{"compound": "Cu2AgAl3", "space_group": "P4/mmm", "method": "DFT-HSE06", "calculated band gap Eg [eV]": 0.0}
{"compound": "Ti4MoV3C4", "space_group": "R3m", "method": "DFT-HSE06", "heat of formation [eV atom⁻¹]": -0.6}